* UPtGe in Imm2, (001) surface, ending in half a plane of Pt over U and, on the other side, ending in half a plane of Pt over 2 Ge: DFT-r2SCAN average surface energy 1.62 J/m^2, mean direction-averaged surface stress (tensile positive) 0.8 N/m
* Y6FeSb2(0001) in P-62m, Y3Sb2-terminated, with Y3Fe beneath and, on the other side, Y3Fe-terminated, with Y3Sb2 beneath: r2SCAN+rVV10 average surface energy 1.27 J/m^2, mean direction-averaged surface stress (tensile positive) 1.1 N/m